DFT results

GGA-PBEsol run on ScCu3Ga2O6 [C2/m, #12] finished: formation energy = -1.70 eV atom⁻¹
GGA-PBE run on KCoMnAs2 [I-4m2, #119] (remark: doubtful: it includes the strain energy of another functional's geometry) finished: formation energy = -0.37 eV atom⁻¹
MACE-MPA-0 (machine-learned potential) run on ordered TiSi0.625Ge0.375 [Pm, #6] finished: formation energy = -0.51 eV atom⁻¹
GGA-PBEsol run on ordered Na0.5Li0.5Se [P-6m2, #187] finished: formation energy = -0.82 eV atom⁻¹
PET-OMat-S (machine-learned potential) run on Ir3ZnN [Pm-3m, #221] finished: formation energy = 0.48 eV atom⁻¹
GGA-PBE run on Be8VZn4 [I4/mmm] finished: formation energy = -0.01 eV atom⁻¹
GGA-PBEsol run on Mg2Sn3O5 [Imm2, #44] finished: formation energy = -1.76 eV atom⁻¹
GGA-PBEsol run on rutile molybdenum dioxide, initial space group P21/c finished: formation energy = -1.89 eV atom⁻¹; vs lab value: formation enthalpy -130 kcal/mol, or -1.879 eV/atom (tetragonal, TiO2 type, 298 K)